Computed values

compound; space group; case; functional; remark; result
WMoSe₂Te₂; #156; bismuth atom occupying a selenium lattice site (site 1 of 4), 1 out of 16; r2SCAN meta-GGA; doubtful: it includes the strain energy of another functional's geometry; energy of substitution 2.4 eV
GeTe; -; (100) surface slab, ca. 12 Å thick; HSE06 hybrid DFT; -; calculated energy gap 0.7 eV
Sr₄Se₃S; #221; -; DFT (PBE); -; calculated energy gap 2.3 eV
CdZnTe2; Pmn21; (100) surface, 9.0 Å film; r2SCAN meta-GGA; -; CBM depth below vacuum 3.4 eV
Ba₂MnMoO₆; #225; -; DFT (PBEsol); doubtful: the moment doesn't fit the electron count, so bands are partly filled on this k-mesh; "calculated widest band gap in the vicinity of the Fermi level 0.476 eV; calculated energy gap between occupied and unoccupied states 0.000 eV"
In₃GaSc₂N₆; #8; -; AM05; -; conduction-band effective mass 0.19 m0
HfSnS₂Se₂; #10; 2D sheet, layer count 2; PBE+D3(BJ); -; cleaving energy 0.4 J/m²
AlP; #44; arsenic atom occupying a phosphorus lattice site, biaxial ε∥ = -1% on (110), doping level 1/16; PBEsol+D3; doubtful: it includes the strain energy of another functional's geometry; energy of substitution 0.3 eV